Simulation summary

Formula  Symmetry  Functional  Remark  Result
Rb2CaSnO4  P2/m  optB88-vdW  doubtful  hole mass (harmonic mean over directions) 1.369 m_e
Sn$_3$ZrS$_6$Se$_2$  R-3m, No. 166  PBEsol  doubtful  hole mass (harmonic mean over directions) 0.797 m_e
SnCaBa$_2$Se$_3$S  Pm, No. 6  r2SCAN  doubtful  hole mass (harmonic mean over directions) 0.495 m_e
ZnMgGeSe$_3$S  P1, No. 1  WC  -  hole mass (harmonic mean over directions) 0.342 m_e; energy of mixing from MgZnGeS4 and MgZnGeSe4 in the I-4 structure 2.965 meV/atom
cesium sodium scandium chloride CsNa2ScCl6  R3, rhombohedral  PBEsol  doubtful  hole mass (harmonic mean over directions) 4.899 m_e
In$_2$CdGeN$_4$  I-42m, No. 121  TASK  -  hole mass (harmonic mean over directions) 0.255 m_e
calcium pyroniobate  C2/m, No. 12  r2SCAN  doubtful  hole mass (harmonic mean over directions) 1.921 m_e
ThSr$_2$S$_4$  Cmmm, No. 65  PBEsol  doubtful  hole mass (harmonic mean over directions) 1.464 m_e
KLaSn2O6  Imm2  r2SCAN  -  hole mass (harmonic mean over directions) 1.670 m_e
AgCa$_2$LiCl$_6$  R3, No. 146  PBEsol+D3(BJ)  -  hole mass (harmonic mean over directions) 3.106 m_e
La$_2$SrS$_2$H$_4$  I4/mmm, No. 139  r2SCAN+D3(BJ)-ATM  -  hole mass (harmonic mean over directions) 0.496 m_e
In$_5$Br$_3$I$_2$  C2/m, No. 12  r2SCAN  -  hole mass (harmonic mean over directions) 0.337 m_e; highest zone-centre vibration of the computed cell 92.72 cm⁻¹
TiAsPS$_6$  R3, No. 146  LDA  -  hole mass (harmonic mean over directions) 1.116 m_e
CuNaC$_2$  P4/mmm, No. 123  PBEsol  doubtful  hole mass (harmonic mean over directions) 1.585 m_e
TiAl$_4$GeO$_{10}$  Amm2, No. 38  BEEF-vdW  -  hole mass (harmonic mean over directions) 1.438 m_e
TlKO$_2$  P-3m1, No. 164  PBEsol  -  hole mass (harmonic mean over directions) 1.109 m_e; shear modulus (Hill average) 29.77 GPa; Young's modulus (Hill average) 79.22 GPa; elastic constant C11 143.3 GPa; elastic constant C12 64.87 GPa
HgN2  C2/m  AM05  -  hole mass (harmonic mean over directions) 0.491 m_e
SnHgCs$_2$S$_4$  C2, No. 5  LAK  doubtful  hole mass (harmonic mean over directions) 2.708 m_e
trimagnesium diphosphide  P-3m1, No. 164  PBEsol  -  hole mass (harmonic mean over directions) 0.297 m_e; shear modulus (Hill average) 30.27 GPa; Young's modulus (Hill average) 78.50 GPa; elastic constant C11 118.1 GPa; elastic constant C12 55.73 GPa
AlGaInAs$_3$  P6$_3$mc, No. 186  r2SCAN  -  hole mass (harmonic mean over directions) 0.164 m_e
GaLiNa$_2$I$_4$  I4/mmm, No. 139  HLE16  -  hole mass (harmonic mean over directions) 0.430 m_e
Zn$_4$S$_2$SeTe  Amm2, No. 38  WC  -  hole mass (harmonic mean over directions) 0.256 m_e
SnCdPb$_2$S$_4$  R3m, No. 160  OFR2  -  hole mass (harmonic mean over directions) 0.303 m_e
Sn$_4$Se$_5$S$_3$  Cm, No. 8  r2SCAN  doubtful  hole mass (harmonic mean over directions) 0.654 m_e